amorphous Si₃N₄ film surface with NH₂ and NH site densities of 4.3 and 4.3 nm⁻², respectively, H2O adsorbed on a full inhibitor layer of hexafluoroacetylacetone (enol) (bound by Hhfac + NH2* → C5HO2F6* + NH3; 1.7 per nm²), 1.16 nm² cell
functional: r²SCAN+rVV10
remark: one patch of a glass that a learned potential made; the slab has a lower form
shortest distance from the molecule's H to the surface's N: 2.25 Å
shortest distance from the molecule's O to the surface's H: 2.20 Å
net Bader charge of the adsorbed molecule: -0.01 e